Simulation summary

Formula, System, Functional, Remark, ⁶⁷Zn C_Q [MHz]
amorphous InGaZnO4 (cooled at 270 K/ps), "Zn atom (bonded to 4 O; 3.15 Å from the defect) (the lower in coupling of 2 such) at interstitial H (charge +1; as a hydroxyl; nearest metals Ga at 2.4 Å, Zn at 2.4 Å, Zn at 2.6 Å, Zn at 2.9 Å and Zn at 3.2 Å)", HSE06 on r2SCAN geometries, such values missed their lab check; a learned potential made the glass, 14.7